Calculations on the band of the bend of OH bonded to Ge (the higher in wavenumber of 2 such; one mode per cell) at the reacting site after the step Ge-O-H* + HfCl4 → Ge-O-HfCl3* + HCl (earlier: GeCl4 binds at O-H and loses Cl as HCl, then H2O replaces the grafted group's Cl with OH, releasing HCl (three times)) on (101)-oriented alpha-cristobalite SiO₂ with 4.9 Q3 Si-OH surface sites per nm² (cell area 1.6 nm²) with DFT (PBEsol) (remark: not checked against measurements; the product may have lower forms; rough, from few k-points) yield an infrared band strength per cell, summed over the two in-plane axes of 78 km/mol.